Simulation summary

Task: estimate the PBEsol Born charges result for the cell's unreacted Ge-H bonds (7, held in place) around the step Ge-H* + SiMe3(NMe2) → Ge-SiMe3* + HNMe2 on dimerized Ge(100) slab (2×1 reconstruction, one terminal H per dimer atom) (1.3 nm² per periodic cell) (remark: not checked against measurements; rough, from few k-points).
Answer: total IR int. of their str. modes (before step, out-of-plane E-field) 177 km/mol

Task: estimate the PBEsol Born charges result for the cell's unreacted Si-H bonds (7, held in place) around the step Si-H* + Si(nPr)(OMe)3 → Si-Si(nPr)(OMe)2* + MeOH on Si(100)-(2×1), with one H on each dimer atom (1.2 nm² cell) (remark: not checked against measurements; rough, from few k-points).
Answer: total IR int. of their str. modes (before step, out-of-plane E-field) 95 km/mol

Task: estimate the PBEsol Born charges result for the cell's unreacted O-H bonds (4, held in place) around the step O-H* + SiMe2(NMe2)2 → O-SiMe2(NMe2)* + HNMe2 on α-cristobalite SiO2(101) with 4.9 single silanols per nm² (1.6 nm² cell) (remark: not checked against measurements; rough, from few k-points).
Answer: total IR int. of their str. modes (before step, out-of-plane E-field) 24 km/mol

Task: estimate the PBEsol Born charges result for the cell's unreacted N-H bonds (21, held in place) around the step N-H* + HfCp(NMe2)3 → N-Hf(C5H5)(NMe2)2* + HNMe2 on (0001) surface of β-Si$_{3}$N$_{4}$ bearing 6.0 NH$_{2}$ and 6.0 NH per square nanometer (1.5 nm² per periodic cell) (remark: not checked against measurements; rough, from few k-points).
Answer: total IR int. of their str. modes (before step, out-of-plane E-field) 238 km/mol